C₁₆H₈N₂ [No. 2]
functional: PET-OMat-S+D3(BJ) (machine-learned potential)
min. optical phonon freq. at Γ (imag. as negative): 57.80 1/cm

V2RhPt [P4/mmm]
functional: DFT-HSE06
near-Fermi-level density of states (DOS, window half-width ≈ 0.2 eV): 0.654 states/eV per atom
average v_F: 5.364 10⁵ m/s

Ag₂CaS₄Sn [No. 121]
functional: PET-OMAD-S (machine-learned potential)
G_VRH: 7.80 GPa
aggregate Young's modulus Y (VRH): 22.18 GPa
elastic modulus C11: 67.05 GPa
elastic modulus C12: 62.12 GPa
elastic modulus C13: 46.81 GPa
elastic modulus C33: 42.67 GPa

YIn3C3 [P63/mmc]
functional: DFT-PBEsol
theoretical E_g (direct): 0.419 eV